amorphous In-Ga-Zn-O (In:Ga:Zn = 5:1:6), O atom (bonded to 2 In and 2 Zn at 1.92 to 2.31 Å), defect-free quenched configuration #7 by DFT-r2SCAN (remark: such values missed their lab check; a learned potential made the glass) -> quadrupole coupling C_Q of ¹⁷O 2.70 MHz, field-gradient asymmetry η 0.30
InGaZnO4 (#10), N_{O}-H_{i} associate, cation-ordered model, O sublattice site surrounded by 2 Ga + 2 Zn at 2.03 Å on average, spin moment 1 μB at charge +1 and 0 μB at charge 0, higher-energy local minimum at charge 0 by DFT-r2SCAN (remark: one charge is never the lowest (negative U); the pair isn't bound at some charges) -> mass-weighted displacement ΔQ between the charge states (+1/0) 4.28 amu^½ Å, largest displacement of an atom between the charge states (+1/0) 0.35 Å